Calculated properties

- the reaction RuF5(g) + 5/6 (CH3)2NNH2(g) → Ru(s) + 5/3 HCN(g) + 5 HF(g): ωB97M(2) with measured sublimation enthalpies (remark: the same calculation in ωB97M-V missed its lab check) ΔrH(298 K) -3.87 eV